Crystal & Symmetry & System & Method & net spin magnetisation per cell [Bohr magnetons] & Largest local magnetic moment (spin contribution) [Bohr magnetons] \\
\hline
Ca4IrO6 & R-3c & Nb substituting for Ir, 1 in 4 & r²SCAN & 2 & 0.514 \\